DFT results

With HISS, we obtain for GeS₂ (#152) (+0.75% biaxial strain in the (0001) plane) (remark: without LO-TO splitting) a highest Γ-point phonon frequency of 441 1/cm. Calculations on BaInAlTe4 (P4/nbm) with r2SCAN meta-GGA yield a volume of 38.2 Å³ per atom. Calculations on Sb2Ga2S5Se (C2) with DFT (PBEsol) yield a lowest Γ-point phonon frequency excluding acoustic modes (imaginary reported as negative) of 34.72 1/cm, a one-third of the trace of the high-frequency dielectric tensor of 10.49 and an isotropically averaged refractive index n(λ → ∞) of 3.239. With r²SCAN+SOC, we obtain for La₂Lu₄CuAg (#107) an enthalpy of formation of -0.06 eV atom⁻¹. With r2SCAN meta-GGA, we obtain for Ta₃W₄Ti (#25) an enthalpy of formation of 0.08 eV atom⁻¹. With TPSS, we obtain for Ca₂PdIn (#123) a volume of 24.8 Å³ per atom. With DFT (PBEsol), we obtain for WPt₄Al₃ (#123) a volume of 14.4 Å³ per atom. With rev-vdW-DF2, we obtain for AsSeI (#156) a computed VBM–CBM gap of 1.19 eV. Calculations on NaInS₂ (#5) with TASK yield a computed min. direct gap of 3.237 eV. Calculations on Sn₅Si₂C (#35) with HSE06 hybrid DFT yield a lowest Γ-point phonon frequency excluding acoustic modes (imaginary reported as negative) of -73.50 1/cm. With DFT (PBEsol), we obtain for ZnCuSi (F-43m) a bulk elastic modulus of 107 GPa. Calculations on ordered Ga₀.₇₅Al₀.₂₅N (#38) with LMBJ yield a computed VBM–CBM gap of 3.36 eV. Experiment gives Ga0.75Al0.25N (alloy, amorphous) an optical gap of 4.1 eV (film, from transmission cutoff near 300 nm, UV-visible transmission). Calculations on BeCdSn2P4 (I-4) with DFT (PBEsol) yield a hole effective mass (harmonic mean over directions) of 0.176 m₀, a shear modulus (VRH average) of 38.65 GPa, a Hill Young's modulus EH of 98.23 GPa, an elastic tensor component C11 of 104.4 GPa and an elastic tensor component C12 of 53.95 GPa. With MACE-MPA-0 (machine-learned potential), we obtain for Zr₄CuAg (#123) (remark: without LO-TO splitting) a highest Γ-point phonon frequency of 187 1/cm. With r2SCAN meta-GGA, we obtain for MoN₂ (#194) (-1.2% uniaxial strain along [11-20]) an avg. transverse strain εT of 0.263 %. With DFT (PBEsol), we obtain for FrK2F3 (P-3m1) (+1.2% uniaxial strain along [0001]) a computed VBM–CBM gap of 5.24 eV.